DFT results

TiMnO4 (No. 66), neutral Ti on the Mn site, 36 atoms per supercell / DFT (PBEsol) / total magnetic moment per cell: 15 μ_B / maximum atom-resolved spin moment: 2.470 μ_B
H2Cu3O2F4 (No. 14), neutral O-site vacancy, 44 atoms per supercell / r2SCAN+D3(BJ) (remark: not the ground state) / total magnetic moment per cell: 10 μ_B / maximum atom-resolved spin moment: 0.743 μ_B
Cs3MnO3 (No. 1), Rb on the Cs site (5-fold site), sublattice concentration 1/12 / optPBE-vdW / total magnetic moment per cell: 0.000 μ_B / maximum atom-resolved spin moment: 3.267 μ_B
RuCuAl (No. 216), Rh on the Ru site, sublattice concentration 1/8 / HSE06 hybrid DFT (remark: doubtful) / total magnetic moment per cell: 0.251 μ_B / maximum atom-resolved spin moment: 0.237 μ_B
BeZn3S2Se2 (Cmm2), neutral Zn vacancy (site 2 of 2), 32-atom cell / DFT (PBEsol) (remark: doubtful: the moment doesn't fit the electron count, so bands are partly filled on this k-mesh) / total magnetic moment per cell: 0.746 μ_B / maximum atom-resolved spin moment: 0.084 μ_B
Ca2BiTaO6 (No. 148), Sn on the Bi site, sublattice concentration 1/4 / r2SCAN+rVV10 (remark: doubtful) / total magnetic moment per cell: 0.407 μ_B / maximum atom-resolved spin moment: 0.099 μ_B
Rb2MgZn2Se4 (No. 12), Cu on the Mg site, sublattice concentration 1/4 / PBEsol+D3 / total magnetic moment per cell: 1 μ_B / maximum atom-resolved spin moment: 0.281 μ_B
Sr2MnZnO2S2 (No. 8), Ga on the Zn site, sublattice concentration 1/4 / DFT (PBEsol) (remark: doubtful) / total magnetic moment per cell: 0.075 μ_B / maximum atom-resolved spin moment: 3.533 μ_B
KH2N (No. 18), neutral N interstitial, 32 atoms per supercell / DFT (PBEsol) / total magnetic moment per cell: 1 μ_B
Ni (No. 225), substitutional Rh atom, sublattice concentration 1/27 / DFT (PBEsol) (remark: doubtful) / total magnetic moment per cell: 17.4 μ_B
LiNbO3-type ZnSnO3 (R3c), Ca substituting for Sn, 1 in 8 / r2SCAN+D3(BJ)-ATM / total magnetic moment per cell: 2 μ_B / maximum atom-resolved spin moment: 0.207 μ_B
CsPdCl3 (Ibam), Au substituting for Pd, 1 in 8 / DFT (PBEsol) / total magnetic moment per cell: 1 μ_B / maximum atom-resolved spin moment: 0.396 μ_B
Heusler MnNi2Sb (No. 225), neutral Sb-site vacancy, 32 atoms per supercell / DFT (PBEsol) (remark: doubtful) / total magnetic moment per cell: 32.51 μ_B
Zr3GeO8 (No. 121), Mn on the Ge site, sublattice concentration 1/4 / r2SCAN+rVV10 / total magnetic moment per cell: 3 μ_B / maximum atom-resolved spin moment: 2.519 μ_B
RbAmCO5 (P63/mmc), neutral O vacancy (4-fold site), 48-atom cell / r2SCAN meta-GGA / total magnetic moment per cell: 26 μ_B / maximum atom-resolved spin moment: 5.793 μ_B
InGaAlN3 (No. 9), Si on the N site (next to 1 Al, 2 Ga and 1 In), 4.17% Si doping / DFT (PBEsol) / total magnetic moment per cell: 1 μ_B / maximum atom-resolved spin moment: 0.230 μ_B